Calculated properties

formula  case  theory  remark  isotropic ¹⁴N hyperfine coupling a [MHz]  axial ¹⁴N hyperfine coupling b (A∥ = a + 2b) [MHz]  quadrupole coupling eQVzz/h of ¹⁴N [MHz]  net spin on the atom (in its Voronoi cell) [electrons]
AlN  Ge at the Al position adjacent to a H interstitial, charge +1, spin 1/2, about Cs symmetry, nucleus: N with 4 Al at 1.88 to 1.90 Å, 2.29 Å from the atom with the most spin, mean of 2 alike  PBEsol on HSE06 geometries  this charge is never the stable one  7.42  3.45  0.12  0.065
GaN  Ca at the Ga position adjacent to Fe at the Ga position, charge +1, spin 5/2, about Cs symmetry, nucleus: N with 3 Ga at 1.97 Å and 1 Ca at 2.31 Å, 5.3 Å from the atom with the most spin  PBEsol on HSE06 geometries  the ground state is unsure; not a gapped ground state in this method  2.30  3.58  0.49  0.384